AcAg2BS4 (I222, no. 23), -1.2% uniaxial strain along [100] by r²SCAN (remark: without LO-TO splitting) → highest optical phonon frequency at Γ 620 1/cm